DFT results

Compound & Space group & System & Functional & Largest spin moment on one atom [μB] \\
\hline
Al$_{4}$Se$_{3}$S & P3m1 & As replacing S ($\mathrm{As_{S}}$), with 25% arsenic & PBE+D3(BJ) & 0.143 \\
SrNiO2 & Cmcm & (001) surface, 7.4 Å film & PW91 & 1.222 \\